First-principles data

bare (001) surface of monoclinic HfO2, surface Hf atom (bonded to 5 O, and to Cl of the adsorbate; 0.8 Å below the adsorbate-free surface's top heavy atom; Hf-O 1.93 to 2.33 Å, Hf-adsorbate Cl 2.77 Å; one of 2 alike) beside reacted BCl3 (split into BCl2 (on Hf and O) and Cl (on Hf)), adsorbed at an areal density of 0.95/nm²
functional: PBEsol ΔSCF on r2SCAN+rVV10 geometries
remark: its lab check passed, but had no case like this; the surface is metastable, as it has a lower form; other products may be lower; less sure for a transition metal in a compound
Hf 4f7/2 chemical shift referenced to the substrate's own Hf 4f7/2 line: 0.28 eV